monoclinic GaAlS2Se (Cm), uniaxial strain ε = -2.4% along [010] by r2SCAN meta-GGA -> computed E_gap 2.4 eV
tetragonal Ba2MgS2Br2 (I4/mmm), -2% equibiaxial strain in (100) by r2SCANh -> computed E_gap 3.6 eV
orthorhombic Mg3ZnSe4 (Amm2), -2% equibiaxial strain in (010) by HSE06 hybrid DFT -> computed E_gap 3.2 eV
monoclinic FrAgCu2Se2 (C2/m), +2% equibiaxial strain in (010) by HSE06 hybrid DFT -> computed E_gap 2.6 eV
trigonal YScAg2Ge2 (P3m1) by HSE06 hybrid DFT -> computed E_gap 0.0 eV
WV2C3 (Amm2) by WC -> computed E_gap 0.0 eV
rhombohedral Zn2Ga3ScO8 (R-3m) by HSE06 hybrid DFT -> computed E_gap 4.4 eV
Mg2Zn2S3Te (Amm2), -1.2% uniaxial strain along [010] by HSE06 hybrid DFT -> computed E_gap 2.0 eV
rhombohedral Cu3Se2 (R32), at the lattice parameters of Pd3Se2 by HSE03 -> computed E_gap 0.0 eV
orthorhombic Sc3NiCu2 (Cmmm), -1.5% equibiaxial strain in (001) by HSE06 hybrid DFT -> computed E_gap 0.0 eV
ZrSn2S2Se4 (P3m1), +2.4% uniaxial strain along [0001], other dimensions held by HSE06+D3(BJ) -> computed E_gap 1.1 eV
orthorhombic VCrB2 (Amm2), under an applied pressure of 2.5 GPa by HSE12s -> computed E_gap 0.0 eV